{"formula": "niobium nitride (NbN)", "sg": "Fm-3m", "case": "in tension along [211], other stresses relaxed", "xc": "PBEsol", "remark": "in r2SCAN the structure is unstable, or nearly so, even before it's strained", "true stress at 1% tensile strain [GPa]": 2.36, "true stress at 2.5% tensile strain [GPa]": 6.16, "true stress at 5% tensile strain [GPa]": 12.4, "true stress at 7.5% tensile strain [GPa]": 17.4, "true stress at 10% tensile strain [GPa]": 20.0, "true stress at 12.5% tensile strain [GPa]": 22.8}
{"formula": "vanadium carbide (VC)", "sg": "Fm-3m", "case": "in tension along [111], other stresses relaxed", "xc": "PBEsol", "remark": "past the first instability in r2SCAN", "true stress at 25% tensile strain [GPa]": 75.3, "true stress at 27.5% tensile strain [GPa]": 78.2, "true stress at 30% tensile strain [GPa]": 80.2, "true stress at 32.5% tensile strain [GPa]": 81.6, "true stress at 35% tensile strain [GPa]": 82.0, "true stress at 37.5% tensile strain [GPa]": 80.8}
{"formula": "Rh", "sg": "Fm-3m", "case": "in tension along [211], other stresses relaxed", "xc": "RPBE", "true stress at 1% tensile strain [GPa]": 3.66, "true stress at 2.5% tensile strain [GPa]": 8.62, "true stress at 5% tensile strain [GPa]": 15.5, "true stress at 7.5% tensile strain [GPa]": 20.6}
{"formula": "O2Si", "sg": "P4_12_12", "case": "α-cristobalite structure, in tension along [100], other stresses relaxed", "xc": "r2SCAN", "true stress at 38.8% tensile strain [GPa]": 45.0, "true stress at 39.4% tensile strain [GPa]": 42.4, "true stress at 40% tensile strain [GPa]": 39.7, "true stress at 40.6% tensile strain [GPa]": 37.2, "true stress at 41.2% tensile strain [GPa]": 34.4, "true stress at 42.5% tensile strain [GPa]": 29.1}
{"formula": "aluminum nitride (AlN)", "sg": "P6_3mc", "case": "ordered alloy with Te substituting for 1 of 8 N atoms, wurtzite structure, neutral Al8N7Te cell of symmetry P3m1, in tension along [0001], other stresses relaxed", "xc": "PBEsol", "remark": "the structure may change to another form before the highest stress", "true stress at 22.5% tensile strain [GPa]": 22.6}
{"formula": "intermetallic NbAl3", "sg": "I4/mmm", "case": "D022 structure, under a constant hydrostatic pressure of 4 GPa, in tension along [001], other stresses relaxed, stress and strain counted from the hydrostatic state", "xc": "r2SCAN", "true stress at 15% tensile strain [GPa]": 31.5}
{"formula": "zirconium oxide (ZrO2)", "sg": "P4_2/nmc", "case": "tetragonal structure, in tension along [110], other stresses relaxed", "xc": "PBEsol", "remark": "past the first instability in r2SCAN", "true stress at 5% tensile strain [GPa]": 19.7, "true stress at 7.5% tensile strain [GPa]": 28.5, "true stress at 10% tensile strain [GPa]": 36.2, "true stress at 12.5% tensile strain [GPa]": 43.8, "true stress at 15% tensile strain [GPa]": 50.6, "true stress at 17.5% tensile strain [GPa]": 56.3}
{"formula": "molybdenum sulfide (MoS2)", "sg": "P6_3/mmc", "case": "2H polytype, in tension along [10-10], other stresses relaxed", "xc": "optB88-vdW", "true stress at 30% tensile strain [GPa]": 23.4}
{"formula": "vanadium aluminum carbide (V2AlC)", "sg": "P6_3/mmc", "case": "MAX-phase structure, in tension along [10-10], other stresses relaxed", "xc": "r2SCAN", "true stress at 15% tensile strain [GPa]": 27.9, "true stress at 17.5% tensile strain [GPa]": 29.5, "true stress at 20% tensile strain [GPa]": 30.3, "true stress at 22.5% tensile strain [GPa]": 31.2, "true stress at 25% tensile strain [GPa]": 31.5, "true stress at 27.5% tensile strain [GPa]": 31.6}
{"formula": "platinum silicide (Pt2Si)", "sg": "I4/mmm", "case": "in tension along [100], other stresses relaxed", "xc": "r2SCAN", "true stress at 9.7% tensile strain [GPa]": 14.2}
{"formula": "ruthenium silicide (RuSi)", "sg": "Pm-3m", "case": "in tension along [211], other stresses relaxed", "xc": "r2SCAN", "remark": "past the first instability in r2SCAN", "true stress at 7.5% tensile strain [GPa]": 16.0, "true stress at 10% tensile strain [GPa]": 19.3, "true stress at 12.5% tensile strain [GPa]": 21.3, "true stress at 15% tensile strain [GPa]": 22.4, "true stress at 17.5% tensile strain [GPa]": 23.1, "true stress at 20% tensile strain [GPa]": 23.2}
{"formula": "W", "sg": "Im-3m", "case": "ordered alloy with Te substituting for 1 of 16 W atoms, neutral W15Te cell of symmetry Pm-3m, in tension along [100], other stresses relaxed", "xc": "PBEsol", "true stress at 13.8% tensile strain [GPa]": 22.7, "true stress at 15% tensile strain [GPa]": 22.6, "true stress at 15.6% tensile strain [GPa]": 22.3, "true stress at 16.2% tensile strain [GPa]": 21.6, "true stress at 17.5% tensile strain [GPa]": 19.8}
{"formula": "intermetallic Cu3Sn", "sg": "Pmmn", "case": "D0a structure, axes b < c < a, in tension along [001], other stresses relaxed", "xc": "PBEsol", "true stress at 1% tensile strain [GPa]": 0.79, "true stress at 2.5% tensile strain [GPa]": 1.76, "true stress at 5% tensile strain [GPa]": 3.44, "true stress at 7.5% tensile strain [GPa]": 4.91, "true stress at 10% tensile strain [GPa]": 5.73, "true stress at 12.5% tensile strain [GPa]": 6.22}
{"formula": "aluminum antimonide (AlSb)", "sg": "F-43m", "case": "in tension along [111], other stresses relaxed", "xc": "PBEsol", "true stress at 15% tensile strain [GPa]": 10.4, "true stress at 17.5% tensile strain [GPa]": 10.8, "true stress at 20% tensile strain [GPa]": 10.7, "true stress at 22.5% tensile strain [GPa]": 10.0}
{"formula": "Cu", "sg": "Fm-3m", "case": "ordered alloy with Y on 1 of 16 Cu sites, neutral Cu15Y cell of symmetry Im-3m, in tension along [110], other stresses relaxed", "xc": "RPBE", "true stress at 6.8% tensile strain [GPa]": 2.41, "true stress at 7.5% tensile strain [GPa]": 2.32, "true stress at 10% tensile strain [GPa]": 1.68}
{"formula": "tungsten carbide (WC)", "sg": "P-6m2", "case": "WC-type structure, in tension along [0001], other stresses relaxed", "xc": "PBEsol", "true stress at 1% tensile strain [GPa]": 8.95, "true stress at 2.5% tensile strain [GPa]": 21.5, "true stress at 5% tensile strain [GPa]": 40.2, "true stress at 7.5% tensile strain [GPa]": 56.2, "true stress at 10% tensile strain [GPa]": 69.9, "true stress at 12.5% tensile strain [GPa]": 81.7}
{"formula": "cadmium telluride (CdTe)", "sg": "F-43m", "case": "in tension along [211], other stresses relaxed", "xc": "PBEsol", "true stress at 15% tensile strain [GPa]": 5.81, "true stress at 17.5% tensile strain [GPa]": 6.44, "true stress at 20% tensile strain [GPa]": 6.72, "true stress at 21.2% tensile strain [GPa]": 6.70, "true stress at 21.9% tensile strain [GPa]": 6.65, "true stress at 22.5% tensile strain [GPa]": 6.42}
{"formula": "TiO2", "sg": "I41/amd", "case": "anatase structure, in tension along [001], other stresses relaxed", "xc": "PBEsol", "true stress at 1% tensile strain [GPa]": 1.05, "true stress at 2.5% tensile strain [GPa]": 2.56, "true stress at 5% tensile strain [GPa]": 4.99, "true stress at 7.5% tensile strain [GPa]": 7.39, "true stress at 10% tensile strain [GPa]": 9.74, "true stress at 12.5% tensile strain [GPa]": 12.0}
{"formula": "copper iodide (CuI)", "sg": "F-43m", "case": "in tension along [110], other stresses relaxed", "xc": "r2SCAN", "true stress at 15% tensile strain [GPa]": 4.60}
{"formula": "Os", "sg": "P6_3/mmc", "case": "in tension along [10-10], other stresses relaxed", "xc": "PBEsol", "remark": "past the first instability in r2SCAN", "true stress at 15% tensile strain [GPa]": 53.8, "true stress at 17.5% tensile strain [GPa]": 54.0, "true stress at 20% tensile strain [GPa]": 52.3}
{"formula": "WS2", "sg": "P63/mmc", "case": "2H polytype, in tension along [2-1-10], other stresses relaxed", "xc": "optB88-vdW", "true stress at 15% tensile strain [GPa]": 17.8}
{"formula": "Ru", "sg": "Fm-3m", "case": "in tension along [221], other stresses relaxed", "xc": "r2SCAN", "remark": "past the first instability in r2SCAN", "true stress at 17.5% tensile strain [GPa]": 40.8}
{"formula": "intermetallic PtAl2", "sg": "Fm-3m", "case": "fluorite-type structure, in uniaxial strain normal to (110), lateral lattice held", "xc": "r2SCAN", "true stress at 1.2% tensile strain [GPa]": 2.45, "true stress at 3% tensile strain [GPa]": 6.00, "true stress at 6% tensile strain [GPa]": 11.5, "true stress at 9% tensile strain [GPa]": 16.3, "true stress at 12% tensile strain [GPa]": 20.2, "true stress at 15% tensile strain [GPa]": 23.0}
{"formula": "titanium nitride (TiN)", "sg": "Fm-3m", "case": "ordered alloy with Si substituting for 1 of 8 N atoms, neutral Ti8N7Si cell of symmetry Fm-3m, in tension along [100], other stresses relaxed", "xc": "r2SCAN", "true stress at 15% tensile strain [GPa]": 29.1, "true stress at 17.5% tensile strain [GPa]": 28.6, "true stress at 20% tensile strain [GPa]": 26.9}
{"formula": "GaN", "sg": "F-43m", "case": "in tension along [100], other stresses relaxed", "xc": "RPBE", "true stress at 1% tensile strain [GPa]": 1.63, "true stress at 2.5% tensile strain [GPa]": 4.23, "true stress at 5% tensile strain [GPa]": 8.89, "true stress at 7.5% tensile strain [GPa]": 13.9, "true stress at 10% tensile strain [GPa]": 19.1, "true stress at 12.5% tensile strain [GPa]": 24.5}
{"formula": "lithium fluoride (LiF)", "sg": "Fm-3m", "case": "in tension along [110], other stresses relaxed", "xc": "PBEsol", "true stress at 1% tensile strain [GPa]": 1.27, "true stress at 2.5% tensile strain [GPa]": 3.01, "true stress at 5% tensile strain [GPa]": 5.51, "true stress at 7.5% tensile strain [GPa]": 7.53, "true stress at 10% tensile strain [GPa]": 9.18, "true stress at 12.5% tensile strain [GPa]": 10.4}
{"formula": "VSi2", "sg": "P6222", "case": "C40 structure, in tension along [10-10], other stresses relaxed", "xc": "r2SCAN", "true stress at 1% tensile strain [GPa]": 3.64, "true stress at 2.5% tensile strain [GPa]": 8.48, "true stress at 5% tensile strain [GPa]": 15.1, "true stress at 7.5% tensile strain [GPa]": 20.1, "true stress at 10% tensile strain [GPa]": 23.6, "true stress at 12.5% tensile strain [GPa]": 25.9}
{"formula": "gallium antimonide (GaSb)", "sg": "F-43m", "case": "in uniaxial strain normal to (100), lateral lattice held", "xc": "r2SCAN", "true stress at 36% tensile strain [GPa]": 13.7, "true stress at 39% tensile strain [GPa]": 13.5, "true stress at 42% tensile strain [GPa]": 13.1}
{"formula": "indium arsenide (InAs)", "sg": "F-43m", "case": "under a constant hydrostatic pressure of 8 GPa, in tension along [111], other stresses relaxed, stress and strain counted from the hydrostatic state", "xc": "PBEsol", "true stress at 25% tensile strain [GPa]": 14.8}
{"formula": "intermetallic Al3Sc", "sg": "Pm-3m", "case": "L12 structure, under a constant hydrostatic tension of 2 GPa, in tension along [111], other stresses relaxed, stress and strain counted from the hydrostatic state", "xc": "RPBE", "true stress at 30% tensile strain [GPa]": 11.3, "true stress at 32.5% tensile strain [GPa]": 11.1}
{"formula": "ZnS", "sg": "P63mc", "case": "wurtzite structure, in tension along [2-1-10], other stresses relaxed", "xc": "r2SCAN", "true stress at 15% tensile strain [GPa]": 9.96, "true stress at 17.5% tensile strain [GPa]": 10.7, "true stress at 20% tensile strain [GPa]": 11.2, "true stress at 22.5% tensile strain [GPa]": 11.5, "true stress at 25% tensile strain [GPa]": 11.7, "true stress at 27.5% tensile strain [GPa]": 11.6}
{"formula": "GeTe", "sg": "R3m", "case": "polar rhombohedral structure, in tension along [2-1-10], other stresses relaxed", "xc": "r2SCAN", "remark": "past the first instability in r2SCAN", "true stress at 20% tensile strain [GPa]": 8.04, "true stress at 22.5% tensile strain [GPa]": 7.93, "true stress at 25% tensile strain [GPa]": 7.82, "true stress at 27.5% tensile strain [GPa]": 7.47}